First-principles data

| crystal | case | functional | remark | result |
|---|---|---|---|---|
| bare (110) face of molybdenum | MoO2Cl2 adsorbed on a full inhibitor layer of ethanol (bound by EtOH → C2H5O* + ½ H2; 5.9 per nm²), 1.54 nm² supercell, gas pressure 10 Pa | transition-state theory on r²SCAN+rVV10 | not checked against measurements; it binds more strongly between the inhibitors; the adsorbed precursor is ionized, so this holds only at about one per cell; with estimated vibrations | common logarithm of the fraction of sites occupied by the intact molecule at equilibrium at 400 °C, disregarding reactions -4.0 |
| single tungsten adatom at an A-type step, with its square microfacet, on Pt(111) | - | DFT (PBEsol) | the adatom is metastable, as it's lower once it enters or rearranges the surface | adatom energy at the step bottom relative to the terrace -1.687 eV |